Calculated properties

Zn₂SnO₄ (P₄₁₂₂) with Ti at 1.5×10²¹ cm⁻³ on 6.25% of Zn sites, periodic array of neutral dopants, site beside 6 O, at the undoped r2SCAN lattice, site symmetry 2, no spin-orbit coupling by HSE06 on r2SCAN geometries (remark: not checked against measurements; one dopant per cell can't show mixed charge states) -> free-electron count per dopant 1
cubic SrTiO3 (Pm-3m) with H on 1.23% of the O sites (6.2×10²⁰ cm⁻³), periodic array of neutral dopants, at the undoped r2SCAN lattice, no spin-orbit coupling by TASK on r2SCAN geometries (remark: not checked against measurements) -> free-electron count per dopant 1
orthorhombic MgZnO₂ (Pmc2₁) doped with Zr at 3.12% of the Mg sites, i.e. 6.6×10²⁰ Zr per cm³, ordered alloy, periodic array of neutral dopants, at the undoped r2SCAN lattice, no spin-orbit coupling by r2SCAN meta-GGA (remark: not checked against measurements) -> free-electron count per dopant 2
α-Ga₂O₃:Si (R-3c) with Si_Ga on 3.12% of Ga sites, 1.3×10²¹ cm⁻³, periodic array of neutral dopants, at the undoped r2SCAN lattice, no spin-orbit coupling by TASK on r2SCAN geometries (remark: not checked against measurements) -> free-electron count per dopant 1
MgZnO₂ (Pmc21) with 6.25% of the Mg sites occupied by Si (1.3×10²¹ cm⁻³), ordered alloy, periodic array of neutral dopants, at the undoped r2SCAN lattice, no spin-orbit coupling by HSE06 on r2SCAN geometries (remark: not checked against measurements) -> free-electron count per dopant 2, computed intrinsic band gap of the host material 3.844 eV
AlP (F-43m) with Se on 3.12% of the P sites (7.6×10²⁰ cm⁻³), periodic array of neutral dopants, at the undoped r2SCAN lattice, no spin-orbit coupling by LAK on r2SCAN geometries (remark: not checked against measurements) -> free-electron count per dopant 1
P-4m2 phase of GaAlAs₂ with silicon substituted for 6.25% of its aluminum atoms (6.8×10²⁰ dopants per cm³), ordered alloy, periodic array of neutral dopants, at the undoped r2SCAN lattice, no spin-orbit coupling by HSE06 on r2SCAN geometries (remark: not checked against measurements) -> free-electron count per dopant 1, computed intrinsic band gap of the host material 1.825 eV